Simulation summary

compound & space group & functional & N(E) within ~0.4 eV of EF [states/eV per atom] \\
\hline
BaIrGa2 & P63/mmc, no. 194 & optB88-vdW & 0.697 \\